First-principles data

We ran HSE06+D3 on BeSiAsI (space group P-3m1, trigonal) and found that its magnetic moment is 0.00 μ_B/atom.

We ran DFT (r2SCAN) on RaPt (space group P63/mmc) and found that its magnetic moment is 0.00 μ_B/atom.

We ran DFT (r2SCAN) on Sr2LaVO6 (space group Cmc2_1, orthorhombic) and found that its magnetic moment is 0.00 μ_B/atom.

We ran DFT (r2SCAN) on K4ZnBeO4 (space group I222) and found that its magnetic moment is 0.00 μ_B/atom.

When LaBi2O4I (space group P4/mmm, tetragonal) is calculated with r2SCAN+D4, the magnetic moment is 0.00 μ_B/atom.

We ran DFT (r2SCAN) on Ca2Pd6B (space group P4/mmm, tetragonal) and found that its magnetic moment is 0.00 μ_B/atom.

When ScSiS3 (space group R-3) is calculated with DFT (r2SCAN), the magnetic moment is 0.00 μ_B/atom.

We ran r2SCAN+rVV10 on K2PdH4 (space group I4/mmm, tetragonal) and found that its magnetic moment is 0.00 μ_B/atom.

When Nd2Ni3IrP4 (space group P-4m2, tetragonal) is calculated with DFT (r2SCAN) (remark: 4f moments left out; the magnetic order is undecided), the magnetic moment is 0.00 μ_B/atom.

We ran r2SCAN+rVV10 on HgCr2O7 (space group C2, monoclinic) and found that its magnetic moment is 0.00 μ_B/atom.

We ran DFT (r2SCAN) on B2 ThTe and found that its magnetic moment is 0.00 μ_B/atom.

We ran DFT (r2SCAN) on Rh2S3 (space group R-3c, rhombohedral) and found that its magnetic moment is 0.00 μ_B/atom.

We ran DFT (r2SCAN) on Li2Ba2P (space group R-3m, rhombohedral) and found that its magnetic moment is 0.00 μ_B/atom.

When BaSbO2Cl (space group P4/nmm, tetragonal) is calculated with r2SCAN+rVV10, the magnetic moment is 0.00 μ_B/atom.

When NaTeF5 (space group Cm, monoclinic) is calculated with DFT (PBEsol), the magnetic moment is 0.00 μ_B/atom.

When PaPtZn2 (space group Fm-3m) is calculated with DFT (r2SCAN), the magnetic moment is 0.00 μ_B/atom.